At the r2SCAN meta-GGA level, the (010) surface of Nb4O5 (space group Cmmm) shows a WF of 3.00 eV.

According to r2SCAN meta-GGA, the (01-12) surface of Nb2Fe (space group P-3m1) has a WF of 4.39 eV.

At the r2SCAN meta-GGA level, the (01-12) surface of Co2Si3 (space group P-3m1) (no spin) shows a WF of 5.07 eV.

According to r2SCAN meta-GGA, the (213) surface plane of GaMn (space group #141) has a WF of 4.30 eV.

At the r2SCAN meta-GGA level, the (01-15) surface plane of AlPt3O2 (space group #166) shows a WF of 5.57 eV.

At the r2SCAN meta-GGA level, the (010) surface plane of AlRhMn4 (space group #38) shows a WF of 4.03 eV.

At the r2SCAN meta-GGA level, the (112) surface of W5Si3 (space group I4/mcm) shows a WF of 4.40 eV.

According to r2SCAN meta-GGA, the (112) surface plane of Hf3Se (space group #63) has a WF of 3.88 eV.

According to r2SCAN meta-GGA, the (103) surface of MnFe (space group P4/nmm) has a WF of 4.05 eV.

At the r2SCAN meta-GGA level, the (112) surface plane of AuMg (space group #141) shows a WF of 4.23 eV.

At the DFT (PBEsol) level, the (001) surface plane of CoLaC (space group #131) (non-spin-polarized) shows a WF of 1.85 eV.

According to r2SCAN meta-GGA, the (001) surface of V5Rh3 (space group P-4m2) has a WF of 4.48 eV.

According to r2SCAN meta-GGA, the (10-14) surface plane of Ga5Co2Mn (space group #166) has a WF of 4.29 eV.

According to r2SCAN meta-GGA, the (11-22) surface plane of Cr2VP3 (space group #193) has a WF of 4.83 eV.

At the r2SCAN meta-GGA level, the (100) surface of CaNi4Ga2 (space group P42/mnm) (no spin) shows a WF of 4.00 eV.

Experiment gives VN (Fm-3m) a work function of 2.75 eV (thermionic emission). At the r2SCAN meta-GGA level, the (20-21) surface of VN (space group P63/mmc) shows a WF of 3.88 eV.

At the r2SCAN meta-GGA level, the (211) surface plane of Co2TiAs (space group #225) shows a WF of 4.12 eV.

At the r2SCAN meta-GGA level, the (012) surface plane of Ni2TcB2 (space group #59) (non-spin-polarized) shows a WF of 4.89 eV.

According to r2SCAN meta-GGA, the (30-2) surface plane of Al7Co2Fe5 (space group #10) has a WF of 4.71 eV.

According to r2SCAN+rVV10, the (01-12) surface of Ra2Sb2Te3 (space group R-3m) has a WF of 3.79 eV.

According to r2SCAN meta-GGA, the (511) surface plane of Pt2Ni2Fe (space group #65) has a WF of 4.99 eV.

At the r2SCAN meta-GGA level, the (103) surface of MnFe2 (space group I4/mmm) shows a WF of 4.48 eV.

At the r2SCAN meta-GGA level, the (021) surface of Cr2GeN (space group Cmcm) shows a WF of 4.09 eV.

According to r2SCAN meta-GGA, the (013) surface of TiNiP (space group Pnma) (no spin) has a WF of 4.05 eV.